Simulation summary

compound & space group & case & functional & remark & result \\
\hline
CdGa2O4 & P-42m & - & r²SCAN+D4 & doubtful & hole mass (harmonic mean over directions) 0.846 m_e \\
SrIn5 & P6/mmm & +1.12% shear strain between [11-20] and [0001] & PET-MAD-S 1.6 (machine-learned potential) & - & energy relative to the unstrained cell 0.231 meV/atom; shear stress 0.214 GPa \\
Sc2CoIn & P4/mmm & - & PET-OMat-S (machine-learned potential) & - & lowest optical phonon at the zone centre (negative if imaginary) 104.8 cm⁻¹ \\
TaCo$_2$Ga & #225 & - & DFT-PBEsol & - & lowest optical phonon at the zone centre (negative if imaginary) 184.7 cm⁻¹ \\
Nb$_3$Rh & #223 & -1% axial strain in the [110] direction & DFT-r2SCAN & without LO-TO splitting & highest zone-center phonon frequency 301 cm-1 \\
Sc2InAl2N5 & R3m & - & DFT-PBEsol & - & elastic Debye temperature 784.6 K \\
CsLiCdO$_2$ & #12 & - & DFT-HSE06 & - & mean electron effective mass 0.35 m_e \\
In4NPAs2 & I-4 & - & DFT-HSE06 & - & calculated band gap 0.3 eV \\